Ru substituting for Si at the coincidence interface of tetragonal WSi2(110) with Ti-terminated TiN(111) (substituting for Si 1.4 Å from the interface plane, one solute atom per 0.71 nm², matched at 4:9 surface cells, rotated by 0.2°, TiN strained by 1.2% and 0.4%) was studied in r²SCAN (remark: not checked against measurements; an idealized interface, with no sites tried inside the TiN), where its segregation energy from a substitutional site in bulk WSi2 (negative if bound) equals -1.42 eV.
Within r²SCAN, Ru substituting for Si at the (112)[1-10] symmetric tilt grain boundary in C11b WSi2 (substituting for Si 2.8 Å from the boundary plane, one solute atom per 0.82 nm²) (remark: not checked against measurements) is found to have a segregation energy from a substitutional site in bulk WSi2 (negative if bound) of -1.07 eV.